Simulation summary

Task: estimate the HISS+SOC result for zirconium germanide (Zr$_2$Ge) in I4/mcm.
Answer: average DOS within approximately ±0.2 eV of the Fermi level 0.386 states/eV per atom, Voigt–Reuss–Hill shear modulus 105.0 GPa, E$_{VRH}$ 250.6 GPa, C$_{11}$ 267.0 GPa, C$_{12}$ 70.80 GPa and C$_{13}$ 70.26 GPa

Q: What does r²SCAN give for NbVMo$_2$ intermetallic in Fm$\bar{3}$m?
A: The average DOS within approximately ±0.2 eV of the Fermi level is 0.653 states/eV per atom, the average Fermi velocity is 6.830 10⁵ m/s, the Voigt–Reuss–Hill shear modulus is 72.59 GPa, the E$_{VRH}$ is 196.9 GPa, the C$_{11}$ is 387.6 GPa and the C$_{12}$ is 149.6 GPa.

Q: What does GGA-PBEsol give for Ag$_2$Al intermetallic in Fm$\bar{3}$m?
A: The average DOS within approximately ±0.2 eV of the Fermi level is 0.387 states/eV per atom, the average Fermi velocity is 11.96 10⁵ m/s, the Voigt–Reuss–Hill shear modulus is 11.66 GPa, the E$_{VRH}$ is 33.49 GPa, the C$_{11}$ is 97.89 GPa and the C$_{12}$ is 81.29 GPa.

Q: What does r2SCAN+SOC give for ZrAsSe in Immm?
A: The average DOS within approximately ±0.2 eV of the Fermi level is 0.161 states/eV per atom.

Task: estimate the r²SCAN result for ruthenium titanium molybdenum silicide (Ru$_2$TiMoSi$_4$) in Pm.
Answer: average DOS within approximately ±0.2 eV of the Fermi level 0.583 states/eV per atom

Task: estimate the LDA (VWN) result for PdCoO$_2$ delafossite (+1.5% uniaxial deformation along [0001]).
Answer: average DOS within approximately ±0.2 eV of the Fermi level 0.214 states/eV per atom and average Fermi velocity 4.148 10⁵ m/s

Q: What does HSE give for ordered PbSi$_{1.5}$Ge$_{2.5}$ in R3m (with the lattice vectors of Sn$_2$Si$_3$Ge$_5$)?
A: The average DOS within approximately ±0.2 eV of the Fermi level is 0.055 states/eV per atom.

Q: What does PBEsol+SOC give for zirconium nickel arsenide (ZrNi$_2$As$_2$) in I4/mmm?
A: The average DOS within approximately ±0.2 eV of the Fermi level is 0.543 states/eV per atom.